compound  system  functional  remark  core-level Nb 3d binding-energy shift (relative to Nb on Hf's site at charge +1) [eV]  initial-state part of the Nb 3d shift (relative to Nb on Hf's site at charge +1) [eV]  final-state (screening) part of the Nb 3d shift (relative to Nb on Hf's site at charge +1) [eV]
m-hafnia  Y_Hf–Nb_Hf center, charge 0, atom: Nb with 7 O at 1.89 to 2.25 Å, part of the defect  r²SCAN ΔSCF  such values missed their lab check, which had only other elements  -0.29  -0.33  0.04